rev-vdW-DF2 gives the reaction IrO(EtCp)* → Ir(EtCp)* + O* on Ir(211) (remark: this method missed its lab check) an activation energy from the adsorbed reactant of 0.35 eV.
HSE06 ΔSCF on r²SCAN geometries predicts that a Ga atom (with a share of the trapped electrons; neighbours O at 1.78, 1.92 and 2.02 Å; nearest metal Ga at 2.34 Å; 3.4 Å from the defect) at interstitial H (charge -1; as a hydroxyl; nearest metals Ga at 2.5 Å, In at 2.7 Å, In at 3.0 Å, In at 3.0 Å and In at 3.3 Å) in amorphous In-Ga-Zn oxide (In:Ga:Zn = 3:1:1) (remark: not checked against measurements; a learned potential made the glass; it may ionize in a larger cell; metals trap two of the electrons, and in HSE06 such forms are almost never as stable as charge +1; includes a lasting rearrangement of the glass; without the cell's charged background, about 0.2 eV higher per unit of positive charge) has a Ga 2p BE shift vs. mean Ga BE of the defect-free film of -0.98 eV.
PBE0-D3(BJ)//ωB97X-D3(BJ) predicts that gaseous AlCl2(PH3) (name: dichloro(phosphine)aluminium) (remark: not checked against measurements) has a vertical ionization energy of 7.47 eV, an IE_ad of 6.37 eV, a vertical first electron affinity of 0.98 eV, an electron affinity (adiabatic, anion in loosely held pieces) of 1.78 eV and an anion vertical detachment energy (anion consists of loosely bound fragments) of 2.90 eV.
r²SCAN+rVV10 gives In,Nb-codoped polar orthorhombic HfO2 (Pca2₁) with 6.25% In and 6.25% Nb on the cation sites (stress-free, Hf28In2Nb2O64 SQS supercell, one configuration) (remark: not checked against measurements) a lattice parameter a of 5.234 angstrom, a lattice constant b of 5.013 angstrom and a c-axis lattice constant of 5.046 angstrom.
DFT (r2SCAN) predicts that GaAs (gallium arsenide) (F-43m, #216) (under equibiaxial tensile strain in the (100) plane, relaxed along the normal) has an interatomic distance of the most elongated Ga-As neighbor pair at 21.1% applied biaxial strain of 2.650 angstrom, an interatomic distance of the most elongated Ga-As neighbor pair at 22% applied biaxial strain of 2.655 angstrom, an interatomic distance of the most elongated Ga-As neighbor pair at 22.5% applied biaxial strain of 2.657 angstrom and an interatomic distance of the most elongated Ga-As neighbor pair at 23% applied biaxial strain of 2.644 angstrom.
hybrid DFT (HSE06) predicts that a N vacancy (V_N) in h-boron nitride (at the measured lattice, charge 0, spin 1/2, about Cs symmetry, nucleus: N with 3 B at 1.44 to 1.45 Å, 4.38 Å from the atom with the most spin, mean of 2 alike) has a ¹⁴N A-tensor eigenvalue of smallest magnitude of 1.15 MHz, a ¹⁴N A-tensor eigenvalue of intermediate magnitude of 1.16 MHz, a largest-magnitude principal value of the ¹⁴N hyperfine tensor of 2.43 MHz and a core-polarization contribution to the ¹⁴N isotropic hyperfine coupling constant of -0.32 MHz.
transition-state theory on r²SCAN+rVV10 predicts that the reaction [C6H6N]* + Ru(tmm)(CO)3 → [C6H6N]Ru(tmm)(CO)2* + CO (Ru(tmm)(CO)3 = tricarbonyl(trimethylenemethane)ruthenium) at a full inhibitor layer of aniline (bound by aniline + OH* → C6H6N* + H2O; 3.8 per nm²) on amorphous-like RuO2 layer on Ru(0001) with 3.8 surface OH per nm² (modelling Ru's native oxide) (1.57 nm² periodic slab, gas held at 10 Pa) (remark: not checked against measurements; from a constrained structure, not a true saddle; one patch of a glass that a learned potential made; with estimated vibrations) has an activation energy of the reaction from the adsorbed state, from the local Arrhenius slope at 250 °C of 3.41 eV, a log10(A / s⁻¹) for the reaction from the adsorbed state at 250 °C of 12.4, a log10 of the rate constant from the adsorbed state in s⁻¹ at 250 °C of -20.4 and a log10 of the fraction of impinging molecules that react at 250 °C of -33.9.
DFT (r2SCAN) gives Sn diffusing interstitially in beta-silicon nitride (path: the lowest for long-range travel along one line, charge 0) (remark: not checked against measurements) a lowest principal value of the migration dipole tensor, P_saddle − ⟨P_ground⟩ with the ground state averaged over its orientations (positive when it dilates the lattice) of -2.0 eV, an intermediate principal component of the activation elastic dipole, saddle point minus orientation-averaged ground state (positive if it expands the crystal) of 0.1 eV and a ΔP_max, largest principal elastic dipole of the transition state after subtracting the orientation-averaged ground-state dipole (positive for dilatation of the crystal) of 0.1 eV.